First-principles data

Formula  Space group  Method  Density of states within about 0.2 eV of the Fermi level [states/eV per atom]
Ta2Rh  I4/mcm  r2SCAN  0.719